Simulation summary

| compound | space group | system | method | remark | result |
|---|---|---|---|---|---|
| tetragonal strontium titanium tin oxide Sr2TiSnO6 | P4/mmm | - | rSCAN | doubtful: it includes the strain energy of another functional's geometry | ΔEf -2.99 eV atom⁻¹ |
| trigonal PtS2 (platinum(IV) sulfide) | P-3m1 | atomically thin sheet, 1 layer thick | PBE+D3(BJ) | - | cleavage energy 0.57 J m-2 |